Computed values

A surface Cu atom (bonded to 8 Cu, and to C of the adsorbate; level with the adsorbate-free surface's top heavy atom; one of 4 alike) beside reacted Mo(CO)6 (split into C5MoO5 (on Cu) and CO (on Cu)) on adsorbate-free Cu (100) facet (at a coverage of 0.99/nm²) was studied in r2SCAN+rVV10 (remark: other products may be lower), where its shortest Cu–Cu bond length equals 2.45 angstrom, its length of the longest copper–copper bond equals 2.55 angstrom and its d(Cu–C_ads) equals 2.10 angstrom.
Within LAK on r2SCAN geometries, an In atom (bonded to 6 O at 2.07 to 2.48 Å) in amorphous In-Ga-Zn oxide (In:Ga:Zn = 1:4:1) (defect-free, quenched sample 4) (remark: such values missed their lab check, which had only other elements; a learned potential made the glass) is found to have an indium-115 quadrupolar coupling C_Q of 180 MHz.
the reaction AlH3(N(CH3)3)* → AlH2(N(CH3)3)* + H* on Al-terminated Al3Ta(110) precovered with 3.6 N(CH3)2 per nm² (lateral cell area: 1.4 nm²) was studied in harmonic transition-state theory on rev-vdW-DF2 (remark: this method missed its lab check on clean surfaces' barriers; an adsorbed state may be short-lived; the layer rearranges into a higher form than its reference, and a lower one may exist; only an estimate, as no saddle converged; may be too fast, as any rise to the separated fragments isn't counted), where its log10 of the forward rate coefficient in s⁻¹ at 200 °C equals 10.9, its log10 of the forward rate coefficient in s⁻¹ at 300 °C equals 10.7 and its log10 of the forward rate coefficient in s⁻¹ at 400 °C equals 10.5.
the gas-phase dissociative electron attachment e⁻ + ScH(iPr)2 → ScH(iPr)⁻ + iPr was studied in CCSD(T)//ωB97X-D3(BJ) (remark: not checked against measurements), where its thermochemical threshold Eth(0 K) equals 2.08 eV.
Within ωB97M-V/SMD//B3LYP-D4 with no outer waters, CeCl2(OH)(H2O)4⁺ (aq) (pentagonal-bipyramidal geometry, singlet state) is found to have a Ce partial atomic charge (IAO) of 1.21 e, an average IAO charge per Cl ligand of -0.44 e, an IAO fragment charge of the hydroxido ligand of -0.18 e, an average net charge per water ligand from IAO population analysis of 0.21 e and an IAO partial charge of the most positively charged hydrogen atom of 0.438 e.
Yttrium-site silicon in cubic yttrium(III) oxide in Ia-3, no. 206 (Y site surrounded by 6 O atoms averaging 2.28 Å away, m_tot(q = 0) = 1 μB, m_tot(q = -1) = 0 μB, q = 0 not in its ground-state configuration) was studied in HSE06 (remark: it has rearranged away from the named sites; one charge is never the lowest (negative U); the host also self-traps holes; from an extrapolated curve; such barriers missed their lab check, and real ones can be far lower), where its classical hole trapping barrier from configuration-coordinate potential energy curves, defect charge -1 before capture equals 1.13 eV.
Within r2SCAN, an O atom (bonded to 1 In and 2 Ga; 3.54 Å from the defect) at an O vacancy holding one H (charge -1; as H on metal; the missing O was bonded to 1 In and 2 Ga; nearest metals Ga at 1.6 Å, In at 1.7 Å, Ga at 2.2 Å, Ga at 3.3 Å and In at 3.4 Å) in amorphous InGaO_x (In/Ga = 1/5) (remark: not checked against measurements; a learned potential made the glass; metals trap two of the electrons, and in HSE06 such forms are almost never as stable as charge +1; includes a lasting rearrangement of the glass; without the cell's charged background, about 0.2 eV higher per unit of positive charge; with the core hole its sign may differ) is found to have an O 1s binding energy shift without final-state effects, relative to the O average in the defect-free film of 0.25 eV and an initial-state O 1s core-level shift (CLS) from the same atom's binding energy in the pristine structure of 0.04 eV.
The etch step (*O)SiF3 + CH3F(g) → *OCH3 + SiF4(g) (CH3F breaking the last Si-O back bond; once the site has reacted with 2 HF) on amorphous SiO2 surface with 4.1 fluorine atoms per square nanometer (scission of the 1.60 Å bond at the Si with starting bonds Si-F 1.56, 1.57, 1.57 Å and Si-O 1.60 Å, in-plane cell area 1.45 nm²) was studied in HSE06-D3(BJ)//r2SCAN+rVV10 with a ωB97M-V cluster correction (remark: r2SCAN+rVV10 missed its lab check on barriers; one patch of a glass that a learned potential made; one site of one small amorphous model; the surface is metastable, as it has a lower form), where its E(TS) − E(adsorbed reactants) equals 2.92 eV, its energy of the transition state with respect to the infinitely separated reactants equals 2.58 eV and its ΔE‡_rev (adsorbed products → TS) equals 2.60 eV.
the reaction (CH3)2NNH2* → CH3N(CH2)NH2* + H* on Ru(0001) precovered with 1.3 DMBD per nm² (1.59 nm² cell, dmbd: 2,3-dimethylbutadiene) was studied in optB88-vdW//rev-vdW-DF2 (remark: the same calculation in rev-vdW-DF2 missed its lab check on clean surfaces' barriers; any barrier to entering the layer is left out), where its apparent activation energy relative to the gas-phase reactant equals -0.78 eV.
Vacancy-mediated vanadium diffusion on the titanium sublattice in rock-salt titanium mononitride in Fm-3m, no. 225 (path: the lowest for long-range travel) was studied in r2SCAN (remark: not checked against measurements), where its barrier height for migration equals 3.69 eV.
Within r2SCAN with semicore states, an O atom (bonded to 1 Ga and 2 Zn at 1.81 to 2.10 Å) in amorphous Ga-Zn oxide (Ga:Zn = 1:2) (defect-free, quenched sample 4) (remark: such values missed their lab check; a learned potential made the glass) is found to have a ¹⁷O C_Q of -2.68 MHz.
Within LAK on r2SCAN geometries, an In atom (bonded to 6 O; 2.57 Å from the defect) at interstitial H (charge +1; as a hydroxyl; nearest metals In at 2.3 Å, In at 2.6 Å, In at 2.7 Å, In at 2.7 Å and Ga at 3.0 Å) in amorphous InGaO_x (In/Ga = 2/1) (remark: such values missed their lab check, which had only other elements; a learned potential made the glass) is found to have an indium-115 quadrupolar coupling C_Q of 220 MHz.
a shorted capacitor of polar (Pca21) Hf0.5Zr0.5O2 (111) between Pt(111) electrodes (6 cation planes thick, ordered alloy, fcc Pt strained to fit the film, abrupt single-domain model, polarization counted from cubic fluorite, with 1/2 H added for each outermost cation at its top interface, polarized toward the top interface, at the interface that the polarization points toward) was studied in r2SCAN+rVV10 (remark: not checked against measurements; an electrode reconstructed), where its areal number density of film H to electrode Pt contacts equals 6.6 per nm², its shortest distance from a film hydrogen atom to an electrode platinum atom equals 1.77 angstrom, its mean contact distance d(H_film–Pt_electrode) equals 1.83 angstrom, its areal number density of film O to electrode Pt contacts equals 4.4 per nm², its shortest distance from a film oxygen atom to an electrode platinum atom equals 2.10 angstrom and its mean contact distance d(O_film–Pt_electrode) equals 2.13 angstrom.
Within RPBE on r2SCAN geometries, gold-site vanadium in cubic purple gold (AuAl2) in Fm-3m, no. 225 (remark: not checked against measurements) is found to have a solution energy of V relative to bulk V and bulk Au of 3.12 eV.
the reaction Hdmap* → dmap* + H* on Al/Cu-terminated η2-CuAl(001) (axes b < c < a) (Hdmap: 1-dimethylamino-2-propanol, dmap: 1-dimethylamino-2-propoxide) was studied in RPBE//rev-vdW-DF2, where its forward activation barrier from the adsorbed reactant equals 0.42 eV and its apparent activation energy relative to the gas-phase reactant equals 0.18 eV.
Within HSE06, a pair made of zirconium-site magnesium and zirconium-site titanium in monoclinic zirconium oxide (charge -1, spin 1/2, about C1 symmetry, nucleus: Zr with 7 O at 2.06 to 2.26 Å, 2.26 Å from the atom with the most spin) (remark: this charge is never the stable one) is found to have an e²qQ/h (⁹¹Zr) of -31.9 MHz, an asymmetry parameter η of 0.41, a Voronoi spin population of the atom of -0.013 electrons, a l = 0 projected spin population in the atom's PAW sphere of -0.002 electrons, a local p-channel spin population (PAW-sphere projection) of -0.001 electrons and a d-orbital spin population in the atom's PAW sphere of -0.010 electrons.
Zinc-site aluminum in orthorhombic ordered Mg0.5Zn0.5O in Pmc2_1, no. 26 (chemically ordered alloy) was studied in HSE06, where its d_min(Al–O), q = +1 equals 1.79 angstrom and its Al displacement from the ideal lattice site, charge state +1 equals 0.01 angstrom.
The reaction WF6 → WF5* + F* (dissociative adsorption) on bare InAs(110) facet (lateral cell area of 1.57 nm²) was studied in r2SCAN+rVV10 (remark: not checked against measurements), where its E_ads before reaction (negative = bound) equals -0.66 eV and its E_rxn (product vs. separated reactants) equals -0.18 eV.
Within ωB97M-V/SMD//B3LYP-D4, the aqueous cleavage of the Si-N bond of SiF3-NHSi(CH3)3 (a cluster model of SiCN) by H3PO4 (3 further explicit waters, etchant at 1 mol/L, associative path) (remark: this method missed its lab check; in ωB97M-V/SMD it lies below a neighboring minimum, so is no barrier from that side) is found to have a Gibbs free energy of the first transition state (Si-O bond formation) relative to the separated reactants at 25 °C of 29.5 kJ/mol and a ΔG‡ of TS4 (H transfer) measured from the separated reactants at 25 °C of -33.3 kJ/mol.
One Cl atom captured by the Nb monovacancy in hexagonal niobium diboride (NbB2) in P6/mmm, no. 191 (Cl coordination: 10 B + 2 Nb, incl. E_f of the Nb vacancy, μ_Cl from Cl2(g), μ_Nb from elemental Nb) was studied in PBEsol on rescaled r2SCAN geometries (remark: not checked against measurements; the real crystal is probably full of vacancies, unlike this ideal one), where its solution energy E_sol excluding zero-point energy equals 7.39 eV and its impurity solution energy after r2SCAN zero-point correction equals 7.43 eV.
An In atom (bonded to 5 O; 2.76 Å from the defect) at interstitial H (charge -1; as H on metal; nearest metals In at 1.8 Å, Zn at 2.2 Å, In at 2.8 Å, In at 3.2 Å and In at 3.2 Å) in amorphous In-Ga-Zn oxide (In:Ga:Zn = 10:1:1) was studied in r2SCAN (remark: not checked against measurements; a learned potential made the glass; usually not the lowest form at this charge; includes a lasting rearrangement of the glass; without the cell's charged background, about 0.2 eV higher per unit of positive charge; with the core hole its sign may differ), where its In 1s binding energy shift without final-state effects, relative to the In average in the defect-free film equals 0.19 eV and its initial-state In 1s core-level shift (CLS) from the same atom's binding energy in the pristine structure equals 0.01 eV.
Within PBE0-D3(BJ)/SMD//B3LYP-D4, the attack of two HF molecules in water that cleaves the Si–O bond of Si(OSiH3)3-OSiH3 (a molecular model of SiO2) (1 M pre-complexed etchant, +3 explicit H2O, associative route) (remark: this method missed its lab check; in ωB97M-V/SMD it lies below a neighboring minimum, so is no barrier from that side) is found to have a G(TS2) − G(separated reactants) for H transfer at 25 °C of 59.6 kJ/mol.
gaseous RhCp(NCMe) (name: (acetonitrile)(cyclopentadienyl)rhodium) was studied in ωB97M-V without VV10//ωB97X-D3(BJ), where its permanent dipole moment (PDM) equals 2.72 D.
Within binary-encounter-Bethe (BEB) theory on G0W0 levels//ωB97X-D3(BJ), gaseous La(iPrCp)2 (name: bis(isopropylcyclopentadienyl)lanthanum) (remark: not checked against measurements) is found to have a peak electron-impact TICS of 51.2 Å² and an incident electron energy at maximum ionization cross section of 66 eV.
Within HSE06-D3(BJ)//r2SCAN+rVV10, the reaction GeH3SiH3(g) → GeH3* + SiH3* (dissociative adsorption) at the two atoms of one dimer (bare Ge and bare Ge) on hydrogen-passivated (2×1) reconstruction of the germanium (001) surface, outside the reaction site (lateral cell area of 2.56 nm²) (remark: not checked against measurements) is found to have an E_ads before reaction (negative = bound) of -0.72 eV and an E_rxn (product vs. separated reactants) of -2.33 eV.
A pair made of oxygen-site nitrogen and an oxygen vacancy defect in θ-aluminium oxide in C2/m, no. 12 (charge 0, spin 1/2, on the O site with 3 Al at a mean 1.83 Å and the O site with 4 Al at a mean 1.93 Å, about Cs symmetry, nucleus: O with 3 Al at 1.75 to 1.88 Å, 1.75 Å from the atom with the most spin, mean of 2 alike) was studied in HSE06 (remark: this charge is never the stable one), where its local p-channel spin population (PAW-sphere projection) equals 0.028 electrons.
the reaction CpH* → (Cp)* + H* on Al-terminated D023-ZrAl3(110) was studied in rev-vdW-DF2 (remark: this method missed its lab check), where its forward activation barrier from the adsorbed reactant equals 0.87 eV and its apparent activation energy relative to the gas-phase reactant equals -0.32 eV.
Within r2SCAN, the C-S pair (interstitial C and S on Mo's site) in Mo in Im-3m (108-site supercell, 1.77 Å apart, sharing no host neighbours, C beside 5 Mo) is found to have a change in relaxation volume upon pair formation of -3.4 Å3, a max. displacement of a matrix atom of 0.15 angstrom, a q_Bader(C) of -1.24 e, a minimum C-Mo distance of 2.13 angstrom, a q_Bader(S) of -0.66 e and a minimum S-Mo distance of 2.40 angstrom.
Pt on Hf's site in HfZrO4 in Pc (polar orthorhombic phase, Hf and Zr in alternate (001) planes, charge +1, spin 1/2, about C1 symmetry, nucleus: Pt with 6 O at 1.92 to 2.06 Å, part of the defect, 1.92 Å from the atom with the most spin) was studied in HSE06, where its Voronoi spin population of the atom equals 0.276 electrons and its d-orbital spin population in the atom's PAW sphere equals 0.271 electrons.
an N vacancy near the interface of SiO2 on the polar faces of GaN (1.3 Å into the GaN from interface 1, the Ga face, (0001), of GaN against SiO2, at a site bonded to 4 Ga) was studied in HSE06 (remark: one site in one model; a metastable level; the defect moves or rebonds away from this site; includes a wider rearrangement of the stack; a lower state of another sort isn't counted; not converged with the cell's size; this method missed its lab check), where its defect transition level (+3/+2) above EV of GaN equals 2.05 eV, its energy from the +3/+2 defect transition level up to the GaN CBM equals 1.16 eV, its defect level (+3/+2) above EV of a-SiO2 equals 3.08 eV and its trap depth below the conduction band of amorphous SiO2, +3/+2 transition equals 4.39 eV.
Within DD-PBE0 on HSE06 geometries, W on Ga's site in beta-Ga2O3 in C2/m (charge +1, spin 1, on the Ga site with 6 O at a mean 2.00 Å, about C1 symmetry, nucleus: Ga with 4 O at 1.82 to 1.87 Å, 3.36 Å from the atom with the most spin) is found to have a CQ(⁶⁹Ga) of 19.4 MHz and a Voronoi spin population of the atom of 0.006 electrons.
Within HSE06-D3(BJ) on r2SCAN+rVV10 geometries, a bilayer of HfSSe (S-Hf-Se from the bottom) in AbC BaC stacking (sites labeled bottom to top, uppercase for anions and lowercase for cations) (remark: not checked against measurements) is found to have a potential step (top vacuum minus bottom vacuum) of -109.8 mV.